r²SCAN run on Ga4Al4Zr32CN24 [P-6m2], no spin finished: density = 6.66 g/cm³, cohesive energy = 6.63 eV/atom, states at Fermi level = 0.224 per eV per atom